compound & method & net change in energy since the start [eV] \\
\hline
Si: silicon with 3 B added and 1 Si removed, in charge state −1, structure 6aa572 & PBEsol & 0.09 \\
HfO2: monoclinic HfO2 with 2 F and 1 N added, and 2 O removed, in charge state −1, structure ee0979 & PBEsol & 0.18 \\